First-principles data

When arsenic on the gallium site near the interface of Al₂O₃ on cation-terminated In₀.₅Ga₀.₅As(001) (9.3 Å into the In0.5Ga0.5As from interface 2, the lower cation-terminated (001) face of In0.5Ga0.5As against Al2O3, at a site bonded to 4 As) is calculated with HSE06 hybrid DFT (remark: one site in one model; this method missed its lab check), the (+2/+1) charge transition level above the VBM of In₀.₅Ga₀.₅As is 0.14 eV, the E_CBM(In₀.₅Ga₀.₅As) − ε(+2/+1) is 0.38 eV, the (+2/+1) charge transition level above the a-Al₂O₃ VBM is 2.01 eV, the energy from the +2/+1 transition level up to the amorphous Al₂O₃ CBM is 3.42 eV, the (+1/0) charge transition level above the VBM of In₀.₅Ga₀.₅As is 0.45 eV and the E_CBM(In₀.₅Ga₀.₅As) − ε(+1/0) is 0.07 eV.